When Eu2Sc2Ge2O [I4/mmm] is calculated with r2SCAN, the europium site moment is 6.72 μB and the germanium site moment is -0.07 μB.
We ran r2SCAN on Zr$_{5}$Ni$_{2}$Al [I4/mmm] and found that its ⟨q$_{Bader}$⟩(Zr) is 0.77 e, its ⟨q$_{Bader}$⟩(Ni) is -1.34 e and its ⟨q$_{Bader}$⟩(Al) is -1.18 e.
We ran r2SCAN on ScTiCoIr [F-43m] and found that its interband part of Im ε(ω) at a photon energy of 3 eV is 18 and its interband part of Im ε(ω) at a photon energy of 5 eV is 13.
We ran r2SCAN on Tl$_{2}$USi$_{4}$O$_{12}$ [C2/c] and found that its EFG V$_{zz}$ (Tl) is -5.21 ×10²¹ V/m², its electric field gradient asymmetry η at the thallium nucleus is 0.76, its EFG V$_{zz}$ (U) is 77.2 ×10²¹ V/m² and its electric field gradient asymmetry η at the uranium nucleus is 0.14.